| Compound | Space group | Case | Method | Remark | Result |
|---|---|---|---|---|---|
| (001) Na3GdI2Br4 surface | C2, #5 | - | r²SCAN | may be polar | surface energy γ 0.29 J/m² |
| Sc2Au | Pnma | (112) surface | r²SCAN | - | work function Φ 3.64 eV |
| MnNi5 | Cmmm, #65 | Ne interstitial defect | r²SCAN | - | relaxation volume of one Ne interstitial 22.3 Å3; Ne-induced change in net cell magnetic moment (one atom added) 1.16 μ_B |
| (100) Ba2WO3F4 surface | Cc, #9 | - | r²SCAN | - | surface energy γ 0.55 J/m² |